Simulation summary

| Crystal | Space group | Method | Enthalpy of formation [eV per atom] |
|---|---|---|---|
| triclinic Ba7Cu8PtSi16O48 | P1 | HSE06 hybrid DFT | -2.50 |